DFT results

Task: estimate the r²SCAN result for monoclinic Ta3Mo3N4 in Cm, monoclinic.
Answer: cell volume per atom 11.6 A^3/atom